{"formula": "Ge3≡Ge• dangling bond near the GeO2/Ge(111) interface", "case": "distance from interface 2 into the Ge: 0.8 Å", "xc": "hybrid DFT (HSE06)", "remark": "one site in one model; one charge is only metastable; this method failed its lab check on Si and SiC", "defect level for the vertical transition from charge +1 to 0, measured from the germanium valence band edge [eV]": 0.09, "E_relax after vertical transition (+1 → 0) [eV]": 0.29, "defect level for the vertical transition from charge 0 to +1, measured from the germanium valence band edge [eV]": -0.46, "E_relax after vertical transition (0 → +1) [eV]": 0.25, "ΔQ = (Σ m_i ΔR_i²)^½ between charge states +1 and 0 [amu^½ Å]": 4.3}